DFT results

Calculations on an O atom (bonded to 2 In and 1 Ga; 3.19 Å from the defect) at interstitial H (charge +1; as a hydroxyl; nearest metals Ga at 2.5 Å, Zn at 2.5 Å, Zn at 2.9 Å, In at 3.1 Å and In at 3.4 Å) in reduced-density amorphous InGaZnO₄ (ρ = 5.24 g cm⁻³) with r2SCAN (remark: such values missed their lab check; a learned potential made the glass) yield an oxygen-17 quadrupolar coupling C_Q of 4.73 MHz and an electric field gradient asymmetry parameter of 0.52.